compound & case & method & result \\
\hline
Ta replacing Cu at the Σ5 [001](210) symmetrical tilt boundary of fcc Cu & one Ta atom per 0.14 nm² of boundary, pulled along its normal at 0 K with the lateral lattice held, 30-site bicrystal 3.6 Å across at its narrowest with boundaries 12 Å apart, strain counted from the clean bicrystal's length, tension positive & RPBE & normal stress at 18% strain 15.4 GPa; normal stress at 21% strain 16.1 GPa; normal stress at 24% strain 16.4 GPa; normal stress at 25.5% strain 16.4 GPa; normal stress at 26.25% strain 16.4 GPa \\
Pb substituting for Al at the Σ9 (221)[1-10] symmetric tilt grain boundary in fcc Al & one Pb atom per 0.48 nm² of boundary, pulled along its normal at 0 K with the lateral lattice held, 80-site bicrystal 5.6 Å across at its narrowest with boundaries 14 Å apart, strain counted from the clean bicrystal's length, tension positive & RPBE & normal stress at 16.5% strain 4.3 GPa \\